Crystal, Space group, System, Method, Calculated widest gap in the density of states around EF [eV], Calculated E_LUMO − E_HOMO [eV]
K2P3, "Fddd, no. 70", "Ba substitutional on K (BaK) (8-fold site), 1/16 substitution", r2SCAN+D3(BJ)-ATM, 1.027, 0.000